First-principles data

compound & case & method & remark & harmonic-oscillator adsorption free energy at 10 Pa, 200 °C [eV] & harmonic-oscillator adsorption free energy at 10 Pa, 300 °C [eV] & harmonic-oscillator adsorption free energy at 10 Pa, 400 °C [eV] \\
\hline
CH3CCH adsorbed on Rh(100) & - & RPBE//rev-vdW-DF2 & the same calculation in rev-vdW-DF2 missed its lab check on binding energies & -1.02 & -0.76 & -0.49 \\
Pt(CH3)2(cod) adsorbed on Pt(111) & cod: 1,5-cyclooctadiene & r2SCAN+rVV10//rev-vdW-DF2 & the same calculation in rev-vdW-DF2 missed its lab check on binding energies & -1.22 & -0.92 & -0.62 \\
SiBr$_2$ adsorbed on the Si-terminated HfSi(210) surface (b < c < a) & - & rev-vdW-DF2 & this method missed its lab check on binding energies; some starts fell apart, so it may be short-lived & -1.59 & -1.33 & -1.07 \\
CH3C(O)CHCCH2 adsorbed on Al/Ru-terminated RuAl(110) & - & r2SCAN+rVV10//rev-vdW-DF2 & the same calculation in rev-vdW-DF2 missed its lab check on binding energies; the slab's lower magnetic state isn't used & -2.17 & -1.85 & -1.54 \\
AlH2(dmap) adsorbed on Al-terminated Ni2Al3(10-11) & dmap: 1-dimethylamino-2-propoxide & RPBE//rev-vdW-DF2 & the same calculation in rev-vdW-DF2 missed its lab check on binding energies & 0.12 & 0.42 & 0.72 \\
TiCl4 adsorbed on Si/Ti-terminated Ti5Si3(0001) & - & optB88-vdW//rev-vdW-DF2 & the same calculation in rev-vdW-DF2 missed its lab check on binding energies; the program warned about an electronic state & -1.46 & -1.20 & -0.94 \\
AlH2(acac) adsorbed on Al/Cu-terminated η2-CuAl(001) (axes b < c < a) & acac: acetylacetonate & r2SCAN+rVV10//rev-vdW-DF2 & the same calculation in rev-vdW-DF2 missed its lab check on binding energies & -1.35 & -1.03 & -0.70 \\
Hhfac adsorbed on Ir(100) & Hhfac: hexafluoroacetylacetone (enol) & r2SCAN+rVV10//rev-vdW-DF2 & the same calculation in rev-vdW-DF2 missed its lab check on binding energies & -1.55 & -1.23 & -0.91 \\
cyclo[CH2CH2CH2CHCH] adsorbed on Al-terminated D023-ZrAl3(110) & - & optB88-vdW//rev-vdW-DF2 & the same calculation in rev-vdW-DF2 missed its lab check on binding energies & 0.25 & 0.52 & 0.79 \\
Ni(dmap)2 adsorbed on Ni/Si-terminated NiSi(010) (axes b < a < c) & dmap: 1-dimethylamino-2-propoxide & r2SCAN+rVV10//rev-vdW-DF2 & the same calculation in rev-vdW-DF2 missed its lab check on binding energies; some starts fell apart, so it may be short-lived & -2.64 & -2.37 & -2.09 \\
CH$_3$NCH$_2$ on Si-terminated Mo$_5$Si$_3$(110) & - & r2SCAN+rVV10//rev-vdW-DF2 & the same calculation in rev-vdW-DF2 missed its lab check on binding energies & -1.02 & -0.73 & -0.44 \\
CH3NC(CH3)NCH2 adsorbed on Cu(111) & - & r2SCAN+rVV10//rev-vdW-DF2 & the same calculation in rev-vdW-DF2 missed its lab check on binding energies & -0.61 & -0.32 & -0.03 \\